Simulation summary

Crystal	Method	Remark	Result
In0.1875Ga0.8125As0.75Sb0.25/Ga0.9375In0.0625As heterostructure, coherently strained to (001)-oriented GaAs	HSE06+SOC	-	conduction band offset ΔE_c (positive if lower in In0.1875Ga0.8125As0.75Sb0.25) 0.036 eV; valence band offset ΔE_v (positive if lower in Ga0.9375In0.0625As) 0.430 eV; calculated band gap E_g of In0.1875Ga0.8125As0.75Sb0.25 0.726 eV; calculated band gap E_g of Ga0.9375In0.0625As 1.191 eV
GaP0.5625As0.4375/Ge0.96875Si0.03125 heterostructure, coherently strained to (110)-oriented GaAs0.3125P0.6875	HSE06+SOC	this method failed a lab check: barrier for electrons	conduction band offset ΔE_c (positive if lower in GaP0.5625As0.4375) -0.479 eV
GaSb0.125As0.875/AlAs heterostructure, coherently strained to (001)-oriented GaAs	HSE06+SOC	-	conduction band offset ΔE_c (positive if lower in GaSb0.125As0.875) 0.112 eV; valence band offset ΔE_v (positive if lower in AlAs) 0.802 eV; calculated band gap E_g of GaSb0.125As0.875 1.057 eV; calculated band gap E_g of AlAs 1.971 eV
GaSb0.5As0.5/Al0.5In0.5As heterostructure, coherently strained to (001)-oriented In0.5Ga0.5As	HSE06+SOC	-	conduction band offset ΔE_c (positive if lower in GaSb0.5As0.5) 0.009 eV; valence band offset ΔE_v (positive if lower in Al0.5In0.5As) 0.679 eV; calculated band gap E_g of GaSb0.5As0.5 0.759 eV; calculated band gap E_g of Al0.5In0.5As 1.448 eV